1. carbon in Fd$\bar{3}$m, no. 227, Nb$_\text{C}$, net charge: -1, number of unpaired electrons: 2: r²SCAN Nb self-force constant (same in all directions) 40.1 eV/Å²